Computed values

Formula; Theory; Remark; Segregation energy from its most stable site in bulk Mo (negative if bound) [eV]
H diffusion along the Σ = 9 (221)[1-10] symmetric tilt boundary in body-centered cubic Mo; RPBE; the same calculation in r2SCAN missed its lab check; -0.84